{"compound": "tetragonal Ag2PdZr", "space_group": "I4/mmm", "method": "SevenNet-l3i5 (machine-learned potential)", "remark": "without LO-TO splitting", "highest zone-center phonon [cm⁻¹]": 179}
{"compound": "tetragonal As4Cd2GeSi", "space_group": "I-4", "method": "LDA", "remark": "doubtful: the gap is so narrow that the bands may be inverted", "electron effective mass [electron masses]": 0.02}
{"compound": "triclinic Cd6S2SeTe3", "space_group": "P1", "method": "LDA", "formation energy [eV per atom]": -0.45}
{"compound": "tetragonal GeN4SiZn2", "space_group": "I-4", "method": "PBEsol", "remark": "without LO-TO splitting", "highest zone-center phonon [cm⁻¹]": 818}
{"compound": "monoclinic BiNa2SeTe3Y", "space_group": "Pm", "system": "(010)-plane biaxial strain: +2%", "method": "r2SCAN", "lowest optical phonon at the zone centre (negative if imaginary) [cm⁻¹]": 46.59, "mean electronic relative permittivity": 8.028, "long-wavelength refractive index (mean over directions)": 2.833}
{"compound": "tetragonal AlInSc3Zn", "space_group": "I4/mmm", "method": "BEEF-vdW", "formation energy [eV per atom]": -0.40}
{"compound": "orthorhombic LaSbSiSn", "space_group": "Pmmm", "method": "LAK", "remark": "doubtful: it includes the strain energy of another functional's geometry", "energy of mixing from LaSn2Sb and LaSi2Sb in the P4/mmm structure [meV/atom]": 22.05}
{"compound": "monoclinic Cd2P3SbSn2", "space_group": "C2", "system": "(010)-plane biaxial strain: +1.5%", "method": "HISS", "theoretical band gap [eV]": 1.11}